Calculated properties

WC run on Cd6STe5 in Cm finished: orientationally averaged effective hole mass (harmonic average) = 0.129 m_e
GGA-PBE run on Al4GaScN6 in Cm (remark: doubtful) finished: orientationally averaged effective hole mass (harmonic average) = 1.545 m_e
GGA-PBE run on HfSnS3O in Cm, +3.6% uniaxial strain along [010] finished: orientationally averaged effective hole mass (harmonic average) = 1.248 m_e, strain energy per atom = 9.476 meV per atom, uniaxial stress (+ tensile, − compressive) = 3.884 GPa
r²SCAN run on WPbBa2O6 in I4/m finished: orientationally averaged effective hole mass (harmonic average) = 0.412 m_e
GGA-PBEsol run on HgSO4 in F-43m (remark: doubtful) finished: orientationally averaged effective hole mass (harmonic average) = 5.958 m_e
r²SCAN run on InGa2N3 in R3, -0.8% [0001] uniaxial strain finished: orientationally averaged effective hole mass (harmonic average) = 0.354 m_e, strain energy per atom = 0.762 meV per atom, uniaxial stress (+ tensile, − compressive) = -2.253 GPa
GGA-PBE run on SnTiPb2O6 in P4/mmm finished: orientationally averaged effective hole mass (harmonic average) = 0.462 m_e
r²SCAN run on Na3AsSe3 in R3c, cell parameters taken from Ag3AsSe3 (remark: doubtful) finished: orientationally averaged effective hole mass (harmonic average) = 1.276 m_e
revPBE+D3(BJ) run on Ca2Rb3Cl7 in I4/mmm finished: orientationally averaged effective hole mass (harmonic average) = 2.368 m_e
r²SCAN run on TlBr (thallium(I) bromide) in F-43m finished: orientationally averaged effective hole mass (harmonic average) = 1.413 m_e; vs experimental value: TlBr (cubic, Pm-3m): hole mass 0.7 m_e (polaron)
PBE+U run on Ca2TiMnO6 in Fm-3m (remark: not the ground state; doubtful) finished: orientationally averaged effective hole mass (harmonic average) = 1.077 m_e
WC run on AgRbO in I4/mmm, -1.5% biaxial strain parallel to (100) (remark: doubtful) finished: orientationally averaged effective hole mass (harmonic average) = 3.590 m_e
RPBE run on GaAl2InPAs3 in Pm, +1% biaxial strain parallel to (001) (remark: doubtful) finished: orientationally averaged effective hole mass (harmonic average) = 0.186 m_e
TPSS run on Cs3BrI2 in C2/m finished: orientationally averaged effective hole mass (harmonic average) = 1.119 m_e
BLYP+D3 run on GaInAl2O6 in R3, under 2 GPa (remark: doubtful) finished: orientationally averaged effective hole mass (harmonic average) = 2.177 m_e
DFT-LDA run on RbTlF4 in P4/mbm finished: orientationally averaged effective hole mass (harmonic average) = 1.139 m_e